HSE06 on r²SCAN geometries run on amorphous mixed oxide of indium, gallium and zinc in the atomic proportions 2:1:3, In atom (bonded to 6 O; to 5 O without the defect; 3.81 Å from the defect) at an O vacancy holding two H (charge 0; as two H on metals; the missing O was bonded to 1 In and 2 Zn; nearest metals Zn at 2.2 Å, In at 2.2 Å, Zn at 2.4 Å, In at 2.9 Å and Zn at 3.2 Å) (remark: such values missed their lab check, which had only other elements; a learned potential made the glass; the sign means little, as η is near 1) finished: ¹¹⁵In quadrupolar coupling constant C_Q = 169 MHz
ωB97M-V//r²SCAN+rVV10 with a CCSD(T) cluster correction run on hydroxylated α-cristobalite SiO2(101) with 4.9 single silanols per nm², reaction O-SiCl3* + H2O + H2O → O-SiCl2(OH)* + HCl + H2O (co-reactant's ligand exchange; following O-H* + SiCl4 → O-SiCl3* + HCl; the grafted Si is bonded to one O of the surface), slab model with a 1.63 nm² lateral cell (remark: not checked against measurements) finished: pre-reaction co-adsorption energy of both molecules, negative for binding = -1.36 eV, overall reaction energy, from separated reactants to separated products = -0.15 eV, ΔE_rxn from the separated reactants to the adsorbed products, prior to desorption = -0.96 eV, total desorption energy of the two gaseous products = 0.81 eV
LDA run on 3-layer stack of MoSi2N4 in AbBcBbA BcCaCcB AbBcBbA stacking, stacking notation starts at the bottom, capitals mark anions (remark: not checked against measurements) finished: cell parameter a (kept at the isolated-layer value) = 2.878 Å, potential step (top vacuum minus bottom vacuum) = 0.0 mV, out-of-plane 2D polarisation (positive upwards) = 0.000 pC/m
r²SCAN+rVV10 run on freestanding (001)-oriented brookite (Pbca) TiO2 film 6 cation layers thick, indexed with a = 9.2 Å, b = 5.4 Å, c = 5.1 Å, O adatoms in a peroxo configuration, 2 per 50 Å² cell on each face (remark: not checked against measurements; the k-mesh can miss a band edge) finished: EA (bulk band edge, higher-vacuum-level surface) = 5.02 eV, bulk-based EA of the surface with the lower E_vac = 4.94 eV